Calculated properties

| Compound | Space group | System | Functional | Remark | Formation energy E$_{f}$ [eV] |
|---|---|---|---|---|---|
| Sn$_{2}$MnZr$_{3}$Hf$_{3}$ | P31m | neutral Sn self-interstitial (Sn$_{\mathrm{i}}$), pure-element reservoirs, 27-atom supercell | r2SCAN | - | 3.0 |
| Cu$_{3}$Ni$_{4}$Co | P2/m | neutral N in an interstitial position (N$_{\mathrm{i}}$), pure-element reservoirs, 32-atom supercell | HSE06 | doubtful: it includes the strain energy of another functional's geometry | 0.4 |